DFT results

[MACE-MPA-0 (machine-learned potential)] Mg₄Co₃RhSi₂ [Amm2, no. 38]: Hill shear modulus = 35.19 GPa, modulus of elasticity (Hill average) = 94.55 GPa, highest zone-center phonon frequency of the computed cell = 381.4 cm^-1, ΔH_mix relative to Mg₂Co₂Si (P4/mbm) and Mg₂Rh₂Si (P4/mbm) = -2.423 meV per atom, Voigt-Reuss-Hill Poisson ratio ν_VRH = 0.343, polycrystalline longitudinal elastic wave velocity vl = 5.502 km/s
[GGA-PBEsol] Ba₄TiCoO₈ [Cmmm, no. 65]: near-EF spin polarization = -64.81 %, maximum local spin moment = 0.660 μB
[mBEEF] Cu2SiTe3 [Cc]: computed Eg = 0.41 eV
[r2SCAN+D3(BJ)-ATM] Ca₃Ga₄Si₂ [C2/m, no. 12]: formation enthalpy = -0.58 eV per atom
[GGA-PBEsol] calcium tungstate [P2/c, no. 13], neutral interstitial Ar atom, 24-atom cell, μi = μi(pure element): formation enthalpy = 4.87 eV
[EAM (force field)] CoPt₆Ni₅ [Cmmm, no. 65], (0 1 0) face, thickness t = 17.1 Å: specific surface energy = 2.49 J/m2
[r²SCAN] MgScGa [P31m, no. 157], neutral Mg vacancy, calculated in a cell of 27 atoms: mean outward displacement of first-shell atoms from the defect site = -0.066 Å, greatest distance moved by any host atom = 0.200 Å
[r2SCAN+rVV10] Bi2Te3-type indium(III) telluride: unit-cell parameter a = 4.266 Å, c = 29.41 Å [lab value: a = 4.27, c = 29.65 Å (tetradymite type, high-pressure phase)]
[r2SCAN+rVV10] GaAl3As4 [R3m], neutral Al vacancy (site 2 of 6), 48-atom cell: computed widest band gap in the vicinity of the Fermi level = 1.117 eV, computed energy gap between occupied and unoccupied states = 0.000 eV [lab value: undoped Ga0.25Al0.75As (alloy, F-43m): band gap 2.0 eV (300 K, indirect, Schottky barrier photoresponse)]
[HSE06] Nb₃Si₂ [P4/mbm, no. 127], Cd incorporated on the Si sublattice, sublattice concentration 1/12: ΔE_sub = 2.78 eV
[HSE06] strontium monofluorophosphate [P2₁/c, no. 14], neutral O vacancy (site 2 of 3), calculated in a cell of 24 atoms: computed widest band gap in the vicinity of the Fermi level = 6.143 eV, computed energy gap between occupied and unoccupied states = 6.143 eV
[LDA] MgCd2Hg2Te5 [R3m], (11-20) surface, 4.6 Å film: E_vac − E_VBM = 5.48 eV
[HSE06] VHfNbC₃ [P3m1, no. 156], (11-20) face, thickness t = 7.8 Å: computed Eg = 0.00 eV
[r²SCAN] MgHfN2 [R-3m], (10-10) surface, 4.6 Å film (remark: doubtful: it includes the strain energy of another functional's geometry): specific surface energy = 3.35 J/m2
[HISS] Mg₃RhCu₂ [P4/mmm, no. 123], (1 1 0) face, thickness t = 11.1 Å: electron work function = 4.07 eV
[EAM (force field)] Ag₄CuPd₅ [Amm2, no. 38]: volume = 15.3 Å³/atom